DFT results

HSE06 run on Al4Sb3As in P-43m, Ru on Al's site, an ordered alloy, with the pure elements as reservoirs (remark: a hybrid suits this metal reservoir poorly; not checked against measurements) finished: energy of defect formation with the Fermi level at the gap centre = 2.13 eV, lowest-formation-energy charge state at midgap = 0.00 e, formation energy at the VBM for charge state +1 = 1.73 eV, formation energy at the VBM for charge state 0 = 2.13 eV, formation energy at the VBM for charge state -1 = 3.20 eV
rev-vdW-DF2 run on a-SiO2 terminated by OH at an areal density of 4.1 nm⁻², band of the rock of SiH3 bonded to O (2 modes per cell) at the reacting site after the step O-H* + SiH3(NiPr2) → O-SiH3* + HNiPr2, computational cell 1.5 nm² in area (remark: such values missed their lab check in r2SCAN+rVV10; one small patch, and a learned potential made the glass; the product may have lower forms; less sure, as it couples to atoms that were held) finished: ω_harm (intensity-weighted mean) = 712 1/cm